{"formula": "Ti2Pd3 (010) surface", "sg": "No. 63", "case": "t_film = 7.0 Å", "xc": "r2SCAN meta-GGA", "density of states within about 0.4 eV of the Fermi energy [states/eV per atom]": 0.928}
{"formula": "D019 WCo3", "sg": "P63/mmc", "xc": "DFT-LDA", "density of states within about 0.4 eV of the Fermi energy [states/eV per atom]": 0.887, "largest atomic spin magnetic moment [Bohr magnetons]": 0.003}
{"formula": "LaPdIn", "sg": "P31m", "xc": "r²SCAN+SOC", "density of states within about 0.4 eV of the Fermi energy [states/eV per atom]": 0.656}
{"formula": "MoCrPt14", "sg": "No. 123", "case": "neutral vacancy on the Pt sublattice (site 4 of 5), 32-atom supercell", "xc": "r2SCAN meta-GGA", "density of states within about 0.4 eV of the Fermi energy [states/eV per atom]": 0.987, "spin polarization near E_F [%]": 13.31, "total magnetic moment per cell [Bohr magnetons]": 4.99, "largest atomic spin magnetic moment [Bohr magnetons]": 3.084}
{"formula": "U2Ni12P7", "sg": "No. 174", "case": "La-for-U substitution (18-fold site), 1 in every 4 substituted", "xc": "DFT (PBEsol)", "remark": "doubtful", "density of states within about 0.4 eV of the Fermi energy [states/eV per atom]": 0.926, "spin polarization near E_F [%]": 26.11, "total magnetic moment per cell [Bohr magnetons]": 6.085}
{"formula": "LiBa3Nb2O9", "sg": "No. 164", "case": "neutral Li on the Nb site, 30-atom supercell", "xc": "OFR2", "density of states within about 0.4 eV of the Fermi energy [states/eV per atom]": 0.896}
{"formula": "Co3Pd", "sg": "No. 123", "case": "neutral B in an interstitial position, 32-atom supercell", "xc": "OFR2", "density of states within about 0.4 eV of the Fermi energy [states/eV per atom]": 1.050, "spin polarization near E_F [%]": -68.16, "largest atomic spin magnetic moment [Bohr magnetons]": 1.860}
{"formula": "Sc2Pd2Ag", "sg": "No. 127", "case": "neutral vacancy on the Sc sublattice, 30-atom supercell", "xc": "HISS", "density of states within about 0.4 eV of the Fermi energy [states/eV per atom]": 0.424}
{"formula": "TaGe2", "sg": "No. 180", "case": "Ni-for-Ge substitution (site 2 of 2), 5.56% Ni-doped", "xc": "OFR2", "density of states within about 0.4 eV of the Fermi energy [states/eV per atom]": 0.342}
{"formula": "ZrTiSe2Te2", "case": "atomically thin sheet", "xc": "DFT (PBEsol)", "density of states within about 0.4 eV of the Fermi energy [states/eV per atom]": 0.400}
{"formula": "Nb2WMo4", "sg": "R3m", "case": "Ta substituting for Nb (site 1 of 2), 1 in 8", "xc": "HSE06 hybrid DFT", "density of states within about 0.4 eV of the Fermi energy [states/eV per atom]": 0.392}
{"formula": "ZrRh2Cu", "sg": "No. 123", "xc": "r²SCAN+SOC", "density of states within about 0.4 eV of the Fermi energy [states/eV per atom]": 0.787}
{"formula": "BaAu2Ga2", "sg": "No. 139", "case": "Ag-for-Au substitution, 1 in every 10 substituted", "xc": "HSE06 hybrid DFT", "density of states within about 0.4 eV of the Fermi energy [states/eV per atom]": 0.453}
{"formula": "MgSc4Ag5", "sg": "No. 123", "xc": "r2SCAN meta-GGA", "density of states within about 0.4 eV of the Fermi energy [states/eV per atom]": 0.747}
{"formula": "YScIr", "sg": "No. 157", "case": "Hf-for-Y substitution, 1 in every 9 substituted", "xc": "vdW-DF-cx", "density of states within about 0.4 eV of the Fermi energy [states/eV per atom]": 0.978}
{"formula": "TiWN", "sg": "No. 109", "case": "S-for-N substitution, 1 in every 10 substituted", "xc": "DFT (PBEsol)", "density of states within about 0.4 eV of the Fermi energy [states/eV per atom]": 0.567}